Simulation summary

Cu5Al (space group P-62m)
functional: r2SCAN meta-GGA
D$_{calc}$: 8.06 g/cm3
formation energy with respect to competing phases: -4 meV atom⁻¹
crystal binding energy relative to isolated atoms: 3.98 eV atom⁻¹
density of states at the Fermi level: 0.27 per eV per atom

La1 O4 Os1 (space group P2/c)
functional: r2SCAN meta-GGA
D$_{calc}$: 7.97 g/cm3
formation energy with respect to competing phases: 67 meV atom⁻¹
crystal binding energy relative to isolated atoms: 6.13 eV atom⁻¹

Ge1 Rh1 Ta1 (space group Pnma)
functional: r2SCAN meta-GGA
D$_{calc}$: 12.95 g/cm3
formation energy with respect to competing phases: 27 meV atom⁻¹
crystal binding energy relative to isolated atoms: 6.35 eV atom⁻¹
density of states at the Fermi level: 0.17 per eV per atom

F3 Mn1 O3 W1 (space group P1)
functional: r²SCAN+U
D$_{calc}$: 5.48 g/cm3
formation energy with respect to competing phases: 18 meV atom⁻¹

Cs1 F6 Fe1 Pd1 (space group Imma)
functional: r2SCAN meta-GGA
D$_{calc}$: 4.50 g/cm3
formation energy with respect to competing phases: -6 meV atom⁻¹
crystal binding energy relative to isolated atoms: 4.00 eV atom⁻¹
experimental value: Cs1 F6 Fe1 Pd1 (cubic, Fd-3m): density 4.51 g/cm³ (X-ray)

Lu4 Tl3 Zr1 (space group I4/mcm)
functional: r2SCAN meta-GGA
D$_{calc}$: 11.50 g/cm3
formation energy with respect to competing phases: 2 meV atom⁻¹
crystal binding energy relative to isolated atoms: 3.99 eV atom⁻¹
density of states at the Fermi level: 0.67 per eV per atom

9R-BaSiO$_{3}$
functional: GGA-PBE
D$_{calc}$: 5.84 g/cm3
formation energy with respect to competing phases: 287 meV atom⁻¹
crystal binding energy relative to isolated atoms: 5.87 eV atom⁻¹
experimental value: BaSiO3 (monoclinic): density 4.4 g/cm³

I4 Rb2 Zn1 (space group P2$_{1}$/m)
functional: r²SCAN+rVV10
D$_{calc}$: 4.19 g/cm3
formation energy with respect to competing phases: -32 meV atom⁻¹
crystal binding energy relative to isolated atoms: 2.61 eV atom⁻¹

ZnMn4O5 (space group I-4)
functional: r²SCAN+U
D$_{calc}$: 4.68 g/cm3
formation energy with respect to competing phases: 14 meV atom⁻¹

OsC2O2I3 (space group Cm)
functional: r²SCAN+D3
D$_{calc}$: 4.48 g/cm3
formation energy with respect to competing phases: 39 meV atom⁻¹

Br6 Ca1 Cs2 Sr1 (space group Fm$\bar{3}$m)
functional: r²SCAN+rVV10
D$_{calc}$: 3.75 g/cm3
formation energy with respect to competing phases: 21 meV atom⁻¹
crystal binding energy relative to isolated atoms: 3.72 eV atom⁻¹

C1 Ge3 Ta5 (space group P6$_{3}$/mcm)
functional: GGA-PBEsol
D$_{calc}$: 14.06 g/cm3
density of states at the Fermi level: 0.31 per eV per atom

Ba2 Mn1 Sb2 (space group Ibam)
functional: r²SCAN+rVV10
D$_{calc}$: 5.28 g/cm3
formation energy with respect to competing phases: -32 meV atom⁻¹
crystal binding energy relative to isolated atoms: 3.77 eV atom⁻¹

LiCu2O3 (space group C2/m)
functional: r2SCAN meta-GGA
D$_{calc}$: 5.37 g/cm3
formation energy with respect to competing phases: 42 meV atom⁻¹
crystal binding energy relative to isolated atoms: 4.05 eV atom⁻¹
density of states at the Fermi level: 0.21 per eV per atom

Ca1 Ir1 Si3 (space group I4mm)
functional: r2SCAN meta-GGA
D$_{calc}$: 6.08 g/cm3
formation energy with respect to competing phases: -13 meV atom⁻¹
crystal binding energy relative to isolated atoms: 5.31 eV atom⁻¹
density of states at the Fermi level: 0.37 per eV per atom

C1 S2 Ta2 (space group P3m1)
functional: r²SCAN+rVV10
D$_{calc}$: 9.19 g/cm3
crystal binding energy relative to isolated atoms: 7.20 eV atom⁻¹
density of states at the Fermi level: 0.023 per eV per atom